When an O atom (bonded to 1 In, 1 Ga and 1 Zn; 3.68 Å from the defect) at interstitial H (charge -1; as a hydroxyl; nearest metals Zn at 2.4 Å, Zn at 2.6 Å, In at 2.8 Å, Zn at 3.2 Å and In at 3.3 Å) in amorphous InGaZnO4 of low density (5.53 g/cm³) is calculated with HSE06 on r²SCAN geometries (remark: such values missed their lab check; a learned potential made the glass; metals trap two of the electrons, and in HSE06 such forms are almost never as stable as charge +1; the sign means little, as η is near 1), the C_Q (e²qQ/h) of ¹⁷O is -5.08 MHz.